DFT results

Formula & System & Theory & Remark & Standard Gibbs energy change at 25 °C [kJ/mol] \\
\hline
the aqueous conversion of [Zr(NH2O)(OH)(H2O)5]²⁺ (distorted dodecahedral, singlet, ligand bound by 1 O on N and 1 amine N) to [Zr(NH2OH)(OH)2(H2O)3]²⁺ (octahedral, singlet, ligand bound by 1 O on N, protonated at amine N) & balanced by liquid water; ligand, in any protonation state: hydroxylamine & r²SCAN-D4/SMD//B3LYP-D4 with no outer waters & not checked against measurements & 9.4 \\
the aqueous conversion of [Hf(OH)2(H2O)6]²⁺ (dodecahedral, singlet) to [Hf(OH)2(H2O)5]²⁺ (pentagonal bipyramidal, singlet) & balanced by liquid water & PBE0-D3(BJ)/SMD//B3LYP-D4 with no outer waters & not checked against measurements & -17.0 \\
the aqueous conversion of [Pb(NH3)3(H2O)2]²⁺ (square pyramidal, singlet) to [Pb(NH3)3(H2O)]²⁺ (seesaw, singlet) & balanced by liquid water & ωB97M-V/SMD//B3LYP-D4 with 12 explicit outer waters and a learned potential's vibrations & not checked against measurements; unsure by about 10 kJ/mol & 4.0 \\
the aqueous conversion of [In(C2H3N3)(OH)(H2O)4]²⁺ (octahedral, singlet, ligand bound by 1 ring N, protonated at ring N) to [In(C2H2N3)(H2O)6]²⁺ (pentagonal bipyramidal, singlet, ligand bound by 1 ring N) & balanced by liquid water; ligand, in any protonation state: 1,2,3-triazole & ωB97M-V/SMD//B3LYP-D4 with no outer waters & not checked against measurements & 27.1 \\
the aqueous conversion of [In(C2H3O3)(H2O)4]²⁺ (octahedral, singlet, ligand bound by 1 alcohol OH and 1 carboxyl O, protonated at coordinated alcohol O) to [In(C2H3O3)(H2O)5]²⁺ (pentagonal bipyramidal, singlet, ligand bound by 2 carboxyl O, protonated at alcohol O) & balanced by liquid water; ligand, in any protonation state: glycolate & PBE0-D3(BJ)/SMD//B3LYP-D4 with no outer waters & not checked against measurements & 5.4 \\
the aqueous conversion of [FeCl3(OH)]⁻ (tetrahedral, sextet) to [FeCl3(OH)(H2O)]⁻ (trigonal bipyramidal, sextet) & balanced by liquid water & ωB97M-V/SMD//B3LYP-D4 with 12 explicit outer waters and a learned potential's vibrations & not checked against measurements; unsure by about 10 kJ/mol & 11.0 \\
aqueous conversion of [Zn(NO3)2(H2O)4] (octahedral, singlet, ligand bound by 2 O) to [Zn(NO3)2(H2O)3] (octahedral, singlet, ligand bound by 3 O) & balanced by liquid water; ligand, in any protonation state: nitrate & r²SCAN-D4/SMD//B3LYP-D4 with no outer waters & not checked against measurements & 2.4 \\
aqueous conversion of [Ge(C2H3O2)(OH)3(H2O)] (trigonal bipyramidal, singlet, ligand bound by 1 carboxyl O) to [Ge(C2H4O2)(OH)4] (trigonal bipyramidal, singlet, ligand bound by 1 carboxyl O, protonated at carboxyl O) & balanced by liquid water; ligand, in any protonation state: acetate & ωB97M-V/SMD//B3LYP-D4 with no outer waters & not checked against measurements & 0.5 \\
aqueous conversion of [Cd(H2O2)(OH)2(H2O)2] (distorted square pyramidal, singlet, ligand bound by 1 OH, protonated at O and coordinated O) to [Cd(HO2)(OH)(H2O)2] (tetrahedral, singlet, ligand bound by 1 O, protonated at O) & balanced by liquid water; ligand, in any protonation state: peroxide & PBE0-D3(BJ)/SMD//B3LYP-D4 with no outer waters & not checked against measurements & 4.0 \\
aqueous conversion of [LaF4(H2O)3]⁻ (distorted pentagonal bipyramidal, singlet) to [LaF4(H2O)2]⁻ (octahedral, singlet) & equation balanced using liquid H2O & PBE0-D3(BJ)/SMD//B3LYP-D4 with no outer waters & not checked against measurements & -8.6 \\
aqueous conversion of [VF(OH)(H2O)4]⁺ (octahedral, triplet) to [VF(OH)(H2O)3]⁺ (trigonal bipyramidal, triplet) & equation balanced using liquid H2O & r²SCAN-D4/SMD//B3LYP-D4 with no outer waters & not checked against measurements & 20.0 \\
aqueous conversion of [In(HPO4)(H2O)5]⁺ (octahedral, singlet, ligand bound by 1 phosphoryl O, protonated at phosphoryl O) to [In(HPO4)(H2O)4]⁺ (octahedral, singlet, ligand bound by 2 phosphoryl O, protonated at phosphoryl O) & balanced by liquid water; ligand, in any protonation state: phosphate & LC-ωPBE-D3(BJ)/SMD//B3LYP-D4 with no outer waters & not checked against measurements & 11.6 \\